Simulation summary

* gas-phase GeH₄ activation by Ru(CO)₄ through oxidative addition to yield RuH(GeH₃)(CO)₄: ωB97X-D3(BJ) ΔS_rxn at 298 K and 1 bar -149.1 J/(mol K), ΔZPE_rxn 8.7 kJ/mol
* the gas-phase protolysis WOF4 + HBr → WOBrF3 + HF: ωB97X-D3(BJ) ΔS_rxn at 298 K and 1 bar 8.8 J/(mol K), ΔZPE_rxn 4.4 kJ/mol
* gas-phase ligand exchange NiCp2 + Al(CH3)3 → Ni(CH3)Cp + Al(CH3)2Cp: ωB97X-D3(BJ) ΔS_rxn at 298 K and 1 bar 34.5 J/(mol K)
* gas-phase abstraction Ir(acac)(cod) + CH3 → Ir(cyclo[CH2CH2CHCHCH2CHCHCH])(acac) + CH4, acac: acetylacetonate, cod: 1,5-cyclooctadiene: ωB97X-D3(BJ) ΔS_rxn at 298 K and 1 bar 6.6 J/(mol K), ΔZPE_rxn 2.3 kJ/mol
* gas-phase reaction LaCp2I → LaCp2 + I: PBE0-D3(BJ) (remark: not checked against measurements) entropy of reaction at 298 K and 1 bar 131 J/(mol K)
* the gas-phase reaction Al(CH3CH(CH3)O)(CH3)2 + Si(NH2)(OSiH3)3 → Al(CH3CH(CH3)O)(CH3)(NH2) + Si(CH3)(OSiH3)3, second reactant: a molecular model of an amino group on oxide; surface modeled: silicon oxynitride: ωB97X-D3(BJ) ΔS_rxn at 298 K and 1 bar -41.1 J/(mol K), ΔZPE_rxn 4.3 kJ/mol
* gas-phase protolysis Rh(EtCp)(chd) + PH3 → Rh(PH2)(chd) + EtCpH, EtCpH: 1-ethylcyclopentadiene, chd: 1,3-cyclohexadiene: ωB97X-D3(BJ) ΔS_rxn at 298 K and 1 bar 53.9 J/(mol K), ΔZPE_rxn 4.1 kJ/mol
* gas-phase proton-transfer reaction Pt(CH₃O)(CH₃)(CO)₂ + CH₃OH → Pt(CH₃O)₂(CO)₂ + CH₄: ωB97X-D3(BJ) ΔS_rxn at 298 K and 1 bar -31.0 J/(mol K), ΔZPE_rxn -3.1 kJ/mol
* the gas-phase protolysis Ti(CH3CH(CH3)O)4 + HI → Ti(CH3CH(CH3)O)3I + CH3CH(CH3)OH: ωB97X-D3(BJ) ΔS_rxn at 298 K and 1 bar 33.1 J/(mol K), ΔZPE_rxn 14.1 kJ/mol
* the gas-phase ligand exchange NiCl2 + SiH(CH3)3 → NiHCl + SiCl(CH3)3: ωB97X-D3(BJ) ΔS_rxn at 298 K and 1 bar 14.8 J/(mol K), ΔZPE_rxn -7.0 kJ/mol
* gas-phase proton-transfer reaction TiF₄ + CH₃SH → Ti(CH₃S)F₃ + HF: ωB97X-D3(BJ) ΔS_rxn at 298 K and 1 bar 3.8 J/(mol K), ΔZPE_rxn -0.9 kJ/mol
* exchange reaction PtF₆(g) + SiCl₄(g) → PtClF₅(g) + SiCl₃F(g): ωB97X-D3(BJ) ΔS_rxn at 298 K and 1 bar 28.5 J/(mol K), ΔZPE_rxn -0.7 kJ/mol